r²SCAN+rVV10 predicts that antipolar orthorhombic (Pbca) Hf0.5Zr0.5O2 (clamped to the polar phase's (001) plane at +1% biaxial strain, in its own lowest orientation, one quasi-random Hf16Zr16O64 cell) (remark: not checked against measurements) has a shortest edge of the pseudocubic cell of 4.975 Å, a middle edge of the pseudocubic cell of 5.090 Å and a longest edge of the pseudocubic cell of 5.303 Å.
r²SCAN gives an In atom (neighbours O at 2.06, 2.08, 2.08 and 2.09 Å; nearest metal In at 3.16 Å; 2.26 Å from the defect) at an O vacancy (charge +2; the missing O was bonded to 1 In, 1 Ga and 1 Zn; nearest metals Ga at 2.0 Å, Zn at 2.1 Å, In at 2.3 Å, Ga at 2.6 Å and Ga at 3.3 Å) in low-density non-crystalline InGaZnO$_{4}$ (mass density 5.53 g/cm³) (remark: such values missed their lab check, which had only other elements; a learned potential made the glass; includes a lasting rearrangement of the glass) a quadrupole coupling C_Q of ¹¹⁵In of 305 MHz and a field-gradient asymmetry η of 0.30.
PBE0-D3(BJ) gives the gas-phase reaction Ti(SiMe3)(OMe)3 → Ti(OMe)3 + SiMe3 a Ti-Si distance to the leaving ligand in the reactant of 2.571 Å, a total Wiberg-Mayer bond order to the leaving ligand of 0.83, a relaxed force constant of the bond that breaks of 112 N/m, a Bader charge on the leaving ligand in the reactant of -0.22 e and an electronic dissociation energy to unrelaxed fragments of 211 kJ/mol.
LDA predicts that rutile TiO2 with 2 Al for Ti and 1 O vacancy in 16 formula units (lowest arrangement found, (110) film strained 50% of the way to the lattice of RuO2, space group Cm, the ideal rutile cell's axes a ≤ b) (remark: not checked against measurements; the rutile cell can't hold a distortion that may lower it; for one orientation of the dopants; undoped rutile TiO2 comes out much too soft; includes local shifts around the defects) has a mean polar displacement of Ti along a of 0.036 Å, a mean polar displacement of Ti along b of 0.036 Å and a mean polar displacement of Ti along c of 0.053 Å.
r²SCAN gives an extra Cu atom in amorphous phosphosilicate with eight Si per P (charge +2, mean over cells' lowest sites) (remark: the glass is a bond-switching model) a Bader charge of Cu of 1.29 e and a net spin moment of 1 μB.
PBEsol predicts that $\mathrm{Fe_{i}}$ in Si (in the lowest form on its migration path) (remark: the same calculation in r2SCAN missed its lab check) has a relaxation volume (charge 0) of -1.7 Å³.
r²SCAN with half a core hole predicts that the O atom (of those within 4 Å) whose 1s level changes most at an O vacancy (charge 0) in amorphous multicomponent oxide with In, Ga and Zn cations in a mole ratio of 2:1:1 (remark: such values missed their lab check; a learned potential made the glass; some sites may ionize in a larger cell; some sites include a lasting rearrangement of the glass) has an onset of the O K-edge absorption (where the cross-section reaches 0.25 Mb, with 1 eV broadening, calibrated to ZnO's measured peak, mean over 16 sites) of 531.22 eV, an onset of the O K-edge absorption (where the cross-section reaches 0.25 Mb, with 1 eV broadening, calibrated to ZnO's measured peak, lowest of 16 sites) of 530.36 eV, an onset of the O K-edge absorption (where the cross-section reaches 0.25 Mb, with 1 eV broadening, calibrated to ZnO's measured peak, highest of 16 sites) of 531.93 eV, a scatter (1σ) of the onset of the O K-edge absorption (over 16 sites) of 0.41 eV, an onset of the O K-edge absorption (where the cross-section reaches 0.25 Mb, with 1 eV broadening, calibrated to ZnO's measured peak, mean over the 3 sites where it's bonded to 2 In and 1 Ga) of 531.41 eV and an onset of the O K-edge absorption (where the cross-section reaches 0.25 Mb, with 1 eV broadening, calibrated to ZnO's measured peak, mean over the 4 sites where it's bonded to 2 In and 1 Zn) of 530.75 eV.
rev-vdW-DF2 predicts that Al(C$_{2}$H$_{7}$N)H$_{3}$ (solid, SMILES for C$_{2}$H$_{7}$N: CNC) (molecular crystal, space group P21/c, 4 formula units per primitive cell) (remark: this method missed its lab check on differences between like compounds; melting and decomposition are ignored; this method overstates metal-organics' vapor pressures, on average over tenfold; this functional's sublimation energies depend on the pseudopotentials) has a log10 of the vapor pressure in Pa (25 °C) of -0.4, a log10 of the vapor pressure in Pa (75 °C) of 1.8, a log10 of the vapor pressure in Pa (125 °C) of 3.4 and a sublimation temperature at a vapor pressure of 1 Torr of 358 K.
ωB97M(2) with measured sublimation enthalpies gives the reaction of RuF5(g) with 5/6 (CH3)3CNH2(g) to form Ru(s), 5/6 CH3CCH(g), 5/6 HCN(g) and 5 HF(g) (remark: the same calculation in ωB97M-V missed its lab check) a reaction enthalpy at 298 K of -1.62 eV.
B2GP-PLYP-D3(BJ)//ωB97X-D3(BJ) gives the gas-phase dissociative ionization e⁻ + TeMe2 → TeMe⁺ + CH3 + 2 e⁻ (remark: not checked against measurements) a thermochemical threshold energy at 0 K of 10.44 eV.
rev-vdW-DF2//r²SCAN+rVV10 gives the reaction Ti* + 4 F* + 4 Al(CH3)3(g) → Ti vacancy + Ti(CH3)4(g) + 4 AlF(CH3)2(g) at a top Ti atom (originally bonded to 4 O and 2 F) on fluorinated anatase TiO$_{2}$(101) carrying 10.3 F/nm² (1.16 nm² cell) (remark: r2SCAN+rVV10 missed its lab check on which materials etch) an overall reaction energy per atom removed of 3.68 eV.
transition-state theory with Eckart tunneling on PBE0-D3(BJ)//ωB97X-D3(BJ) gives RhCl(PF3) + N2O → RhOCl(PF3) + N2 (O transfer, gas phase) (remark: the same calculation in ωB97M-V missed its lab check on rates) a log10 of the rate constant in cm³ molecule⁻¹ s⁻¹ (100 °C, high-pressure limit) of -23.2, a log10 of the rate constant in cm³ molecule⁻¹ s⁻¹ (200 °C, high-pressure limit) of -21.2, a log10 of the rate constant in cm³ molecule⁻¹ s⁻¹ (300 °C, high-pressure limit) of -19.8 and a log10 of the rate constant in cm³ molecule⁻¹ s⁻¹ (400 °C, high-pressure limit) of -18.8.
r²SCAN+rVV10 predicts that Sn-doped polar orthorhombic (Pca2_1) Hf$_{0.5}$Zr$_{0.5}$O$_{2}$ with Sn on 6.25% of the cation sites and uncompensated vacancies on 3.12% of the O sites (stress-free, one quasi-random Hf15Zr15Sn2O62 cell) has a mean Bader charge of Sn of 1.45 e, a mean Bader charge of Hf of 2.72 e, a mean Bader charge of Zr of 2.68 e and a mean Bader charge of O of -1.35 e.
DD-r²SCAN predicts that Co on La's site in hexagonal La2O3 (space group P-3m1) (in its lowest form at each charge) (remark: the supercell may bias an open shell's anisotropy; not checked against measurements) has a lowest principal value of the elastic dipole (positive if it expands the crystal) (charge -2, Fermi level at the valence band top) of 1.0 eV, a middle principal value of the elastic dipole (positive if it expands the crystal) (charge -2, Fermi level at the valence band top) of 5.9 eV and a highest principal value of the elastic dipole (positive if it expands the crystal) (charge -2, Fermi level at the valence band top) of 6.5 eV.
RPBE gives a 4-atom Rh cluster on bare ZrN(100) (lowest form found, unreacted with the surface) (remark: the same calculation in r2SCAN+rVV10 missed its lab check; the program warned about an electronic state) a binding energy per atom against isolated adatoms (positive if bound) of 0.35 eV, an energy to detach one atom as an isolated adatom of 0.58 eV, an energy per atom relative to the bulk metal of 0.70 eV, a binding energy per atom against free atoms (positive if bound) of 4.28 eV and an energy to split into adsorbed clusters of 2 and 2 atoms of 0.51 eV.
rev-vdW-DF2//r²SCAN+rVV10 gives the reaction C5HF6O2* + H2 → Hhfac + H* at a full inhibitor layer of hexafluoroacetylacetone (enol) (bound by Hhfac + OH* → C5HO2F6* + H2O; 0.7 per nm²) on methylated amorphous SiO$_{2}$ with 2.8 Si-CH$_{3}$/nm² and 1.4 OH/nm² (model of SiOCH) (1.45 nm² cell) (remark: r2SCAN+rVV10 missed its lab check on layers' densities and losses; one patch of a glass that a learned potential made; the slab may have a lower form) an activation barrier (from the adsorbed state) of 1.60 eV, a transition-state energy (relative to the separated reactants) of 1.55 eV, a reaction energy (from the separated reactants to the adsorbed products) of 0.29 eV, a reaction energy (from the separated reactants to the separated products) of 0.77 eV and a desorption energy of the gaseous product of 0.48 eV.
DLPNO-CCSD(T)/CBS//B3LYP-D4 plus ωB97M-V/SMD solvation gives aqueous-phase Si-N cleavage by HF + HCl in Si(OH)$_{3}$-NH$_{2}$ (SiN cluster model) (3 further explicit waters, etchant at 1 mol/L, its parts already together, associative path) (remark: this method missed its lab check) a Gibbs energy of the reactant complex relative to the separated reactants (25 °C) of -32.8 kJ/mol, a Gibbs energy of the first transition state relative to the separated reactants (Si-F forms and H transfer, 25 °C) of -13.2 kJ/mol, a Gibbs energy of the intermediate relative to the separated reactants (adduct, 25 °C) of -58.7 kJ/mol, a Gibbs energy of the second transition state relative to the separated reactants (Si-N breaks, 25 °C) of -45.1 kJ/mol and a Gibbs energy of the product complex relative to the separated reactants (25 °C) of -125.8 kJ/mol.
CCSD(T)//PBE0-D3(BJ) predicts that the gas-phase reaction TePhCl → TeCl + Ph (remark: not checked against measurements; spin-orbit coupling is treated only roughly) has a bond dissociation enthalpy at 298 K of 267.4 kJ/mol.
r²SCAN+rVV10 gives the reaction Hf-O + H2 → Hf-H + H-O of one molecule with one Hf-O bond in a-HfO$_{2}$ (at one 2.17 Å bond picked as typical, with the attacked Hf bonded to 7 O, and the leaving O to 4 Hf at angles of 101°, 106° and 130° to the bond) (remark: a learned potential made the glass; rough, as the saddle's unstable mode wasn't resolved; the attacked bond doesn't fully break) a zero-point correction to the transition-state energy (relative to the free gas and the empty glass) of 0.19 eV.
scalar-relativistic r²SCAN gives a free pair of neutral nickel and silver atoms (lowest electronic state found, relative to the separate atoms) (remark: not checked against measurements) an interaction energy (0.3 Å apart) of 8319.9 eV, an interaction energy (0.35 Å apart) of 5593.1 eV, an interaction energy (0.4 Å apart) of 3881.8 eV, an interaction energy (0.45 Å apart) of 2791.1 eV, an interaction energy (0.5 Å apart) of 2035.4 eV and an interaction energy (0.6 Å apart) of 1061.9 eV.
HSE06-D3(BJ)//r²SCAN+rVV10 gives the etch step F2(g) → F (on 1 In and 1 O) + F (on 2 In) (F2 breaking its F-F bond) on bare bixbyite In2O3(111) (1.78 nm² cell) a theoretical gap of the thin slab with its surface states (before the step) of 2.35 eV, a highest occupied level of the slab (before the step, relative to vacuum) of -7.22 eV, a lowest unoccupied level of the slab (before the step, relative to vacuum) of -4.87 eV and a theoretical gap of the thin slab with its surface states (with the products adsorbed) of 2.37 eV.
r²SCAN+rVV10//rev-vdW-DF2 gives the reaction Mo(CH2CCH2)* → Mo* + CH2CCH2* on Mo(321) (remark: the same calculation in rev-vdW-DF2 missed its lab check) an activation barrier from the adsorbed reactant of 0.90 eV.
B2GP-PLYP-D3(BJ)//ωB97X-D3(BJ) gives gaseous TeBr4 (name: tellurium tetrabromide) (remark: not checked against measurements) a vertical ionization energy of 9.49 eV, an adiabatic ionization energy of 9.21 eV, a vertical electron affinity of 2.10 eV, an adiabatic electron affinity of 3.50 eV and an anion vertical detachment energy of 4.25 eV.
r²SCAN predicts that a-InGaZnO (In:Ga:Zn = 1:2:1) with one O atom replaced by N (charge -1, as a nitride ion, with N bonded to Ga at 1.89 Å, In at 2.04 Å, In at 2.14 Å) (remark: a learned potential made the glass) has a highest harmonic wavenumber of the defect's atoms, with the host held of 755 cm-1 and a Bader charge of that N of -1.59 e.
LAK on r²SCAN geometries gives an O atom (bonded to 2 In, 1 Ga and 1 Zn; 3.35 Å from the defect) at interstitial H (charge -1; as a hydroxyl; nearest metals In at 2.5 Å, In at 2.8 Å, In at 2.8 Å, Ga at 2.8 Å and Zn at 2.9 Å) in amorphous multicomponent oxide with In, Ga and Zn cations in a mole ratio of 10:1:1 (remark: such values missed their lab check; a learned potential made the glass; it may ionize in a larger cell; metals trap two of the electrons, and in HSE06 such forms are almost never as stable as charge +1; includes a lasting rearrangement of the glass) a quadrupole coupling C_Q of ¹⁷O of 1.82 MHz.
r²SCAN gives $\mathrm{Li_{In}}$ in InP (charge -2) a distance from Li to P (the 4 nearest P) of 2.45 Å and a stretching force constant between Li and P (the 4 nearest P) of 2.5 eV/Å².
transition-state theory on r²SCAN-D4//PBE0-D3(BJ) predicts that the gas-phase reaction MoO2(Me-amd)2 + H2 → MoO2H(Me-amd) + HMe-amd (Me-amd: N,N'-dimethylacetamidinato) (remark: not checked against measurements) has a log10 of the rate per molecule in s⁻¹ under 100 Pa of the co-reactant (200 °C) of -7.5, a log10 of the rate per molecule in s⁻¹ under 100 Pa of the co-reactant (300 °C) of -5.6 and a log10 of the rate per molecule in s⁻¹ under 100 Pa of the co-reactant (400 °C) of -4.2.
scalar-relativistic r²SCAN gives a free pair of neutral iron and tin atoms (lowest electronic state found) a highest occupied orbital energy (0.3 Å apart) of -6.47 eV, a highest occupied orbital energy (0.35 Å apart) of -1.73 eV, a highest occupied orbital energy (0.4 Å apart) of -6.22 eV, a highest occupied orbital energy (0.45 Å apart) of -5.74 eV, a highest occupied orbital energy (0.5 Å apart) of -4.67 eV and a highest occupied orbital energy (0.6 Å apart) of -4.67 eV.
rev-vdW-DF2 gives substitutional I at the Mo site 0.6 Å below the Si-terminated Mo$_{3}$Si(110) surface (I relaxes off the site) (remark: this method missed its lab check on pure metals; metastable, as the impurity lies lower away from the site) a substitution energy (I taken from gaseous HI minus ½ H2, Mo returned to solid Mo) of 0.74 eV and a segregation energy (from the like site 4.1 Å deep, negative if this site is favored) of -4.23 eV.
r²SCAN+rVV10 gives wz-Al$_{0.75}$Sc$_{0.25}$N with a cation-site In concentration of 8.33% (stress-free, one quasi-random Al32Sc12In4N48 cell) a longitudinal sound speed along c at open circuit of 8.77 km/s.
r²SCAN with semicore states gives an O atom (bonded to 1 Ga and 2 Zn at 1.83 to 1.96 Å) in amorphous multicomponent oxide with In, Ga and Zn cations in a mole ratio of 1:3:6 (defect-free, quenched sample 1) (remark: such values missed their lab check; a learned potential made the glass) a quadrupole coupling C_Q of ¹⁷O of 5.65 MHz.
r²SCAN gives wurtzite GaN alloyed with Sr and Sn at 4.17% and 4.17% of the cation sites, respectively (stress-free, one quasi-random Ga44Sr2Sn2N48 cell) (remark: the same calculation in HSE06 missed its lab check) a theoretical band gap (counting any defect levels) of 1.8 eV.